Simulation summary

Calculations on the reaction HfCp(NMe2)3 → C11H22HfN3* + H* (by C-H scission; HfCp(NMe2)3 = (cyclopentadienyl)tris(dimethylamido)hafnium) at a full inhibitor layer of methanethiol (bound by MeSH → CH3S* + ½ H2; 6.1 per nm²) on bare Cu(111) surface (1.48 nm² supercell) with r2SCAN+rVV10 (remark: the inhibitors move aside, over an unknown barrier) yield a Bader charge of the reacting Cu atom at the transition state of 0.14 e, a Bader charge of the reacting C atom at the transition state of 0.55 e and a Bader charge of the reacting H atom at the transition state of -0.20 e.